Crystal  Case  Method  Remark  BE(C 1s) relative to E_vac of the surface prior to adsorption (single-line experimental calibration) [eV]
bare AlN(10-10)  C atom (in C10H24N3W; bonded to N and 3 C; one of 2 alike) of reacted W(NtBu)2(NMe2)2 (split into C10H24N3W (on Al and N) and C2H6N (on Al)), coverage 0.59 per nm²  r2SCAN ΔSCF on r2SCAN+rVV10 geometries  its lab check passed, but had no case like this; other products may be lower  291.25